Simulation summary

Q: What does DD-RSH-CAM with spin-orbit coupling give for AgCuAl2Te4 [I-4]?
A: The theoretical difference between the lowest direct and fundamental band gaps (E_dir − Eg) in DD-RSH-CAM is 0.00 eV.

Task: estimate the DFT-LDA result for TiMo4N3 [#66].
Answer: volume per atom 11.0 Å³/atom

Q: What does r2SCAN meta-GGA give for Bi3IrO7 [Cmcm]?
A: The elastic shear modulus is 66 GPa and the modulus of elasticity in tension is 174 GPa.

Q: What does AMSET without the carriers' screening of phonons (r2SCAN's bands fitted to HSE06's, with spin-orbit coupling) give for ordered HgAs0.75P1.25 [#1] (temperature: 600, bands: hse06, carriers: holes, doping: 19)?
A: The AMSET-calculated hole mobility μh at 600 K is 36 cm²/(V s), the second-best-axis μp at 600 K computed with AMSET is 29 cm²/(V s), the fraction of hole scattering due to polar phonons in the pure crystal at 600 K is 92 %, the hole POP scattering rate at 600 K (undoped crystal) is 87.0 per ps, the μp from AMSET at 600 K and 10¹⁹ holes/cm³ is 31 cm²/(V s) and the hole conductivity σp from AMSET (10¹⁹ holes/cm³, 600 K) is 49 S/cm.

Q: What does r2SCAN+D4 give for MoSeS [P-3m1]?
A: The elastic shear modulus is 35 GPa and the modulus of elasticity in tension is 86 GPa.

Task: estimate the a model fitted to full electron-phonon transport (PBEsol, on bands fitted to HSE06's) result for CsNdO2 [#194] (carriers: electrons).
Answer: maximum n-type power factor (direction-averaged, from a model fitted to full matrix elements) 5.6 μW/(cm K²)

Q: What does strained cells' levels (r2SCAN, without spin-orbit coupling) give for Hg2AsP3 [P21] (temperature: 600, bands: hse06, carriers: holes, doping: 19)?
A: The DP constant for holes is 2.0 eV.

Q: What does r2SCAN meta-GGA give for monoclinic AlNbO4 [#12]?
A: The static dielectric constant is 12.4.
When AlNbO4 (C2/m) is measured, the static permittivity is 12 (ceramic, microwave frequency).

Task: estimate the r2SCAN meta-GGA result for the Nb3BN (2-1-13) surface [#148].
Answer: surface energy per unit area 2.49 J/m2

Task: estimate the r2SCAN+rVV10 result for Ba4PdP2 [#122].
Answer: bulk elastic modulus 34 GPa

Q: What does r2SCAN+rVV10 give for Nb3Pb4BiTe2 [#123]?
A: The volume per atom is 26.8 Å³/atom.

Task: estimate the HSE06 hybrid DFT result for Pb2Te3 [C2/c].
Answer: theoretical Eg (direct) 0.83 eV

Q: What does HSE06 hybrid DFT give for (BF3)3(OF2)2 [C2]?
A: The theoretical energy gap is 5.95 eV.

Q: What does r2SCAN+rVV10 give for CuZn2AlTe4 [#121]?
A: The net magnetization is 0.00 Bohr magnetons per atom.

Q: What does HSE06 hybrid DFT give for Ge2OsTe2 [#14]?
A: The theoretical Eg (direct) is 0.98 eV.

Task: estimate the r2SCAN+rVV10 result for AgScP2Se6 [#163].
Answer: theoretical Eg (direct) 1.80 eV